- In₄Ag₂Zr (P4/mmm, no. 123): PET-MAD-S 1.6 (machine-learned potential) (remark: without LO-TO splitting) highest zone-center phonon 182 cm⁻¹